First-principles data

Compound & Space group & System & experimental value & Method & Remark & Result \\
\hline
rhombohedral NiCoVSi₃ & R3m & - & - & PBEsol & doubtful & average electron effective mass 3.12 m0 \\
trigonal GaInP₂ & P3m1 & (112̄0) facet, 8.0-Å-thick slab & bulk Ga0.5In0.5P (alloy, F-43m): band gap = 1.85 eV (direct) & HSE06 & - & calculated min. direct gap 2.537 eV \\
hexagonal Nb₂TaCN₂ & P6̄m2 & - & - & PBEsol & - & a 2.962 Å; unit-cell edge length c 8.564 Å \\
tetragonal IrZr₂ & I4/mcm & Ag substitutional on Ir, site fraction 1/8 & - & LAK & - & N(E) within ~0.4 eV of EF 1.024 states/eV per atom \\
orthorhombic CuCoV & Imm2 & (010) facet, 7.0-Å-thick slab & - & PBEsol & - & average nearest-neighbor distance 2.406 Å; distance between the top and bottom atomic planes of the slab 5.423 Å; closest atom–atom distance 2.332 Å \\
PdNiGeSi & Pmc21 & (010) surface, 18.2 Å film & - & PET-OMat-S (machine-learned potential) & - & surface energy γ 1.28 J m-2 \\
NaLiBa2H6 & I4/mmm & - & - & HSE06 & - & calculated band gap 3.02 eV \\
Sn3GeO8 & Cmmm & neutral Sn vacancy (site 2 of 2), 24-atom cell & - & PBEsol & - & mean radial displacement of the defect's first coordination shell (positive outward) 0.099 Å; maximum host-atom displacement Δr_max 0.158 Å \\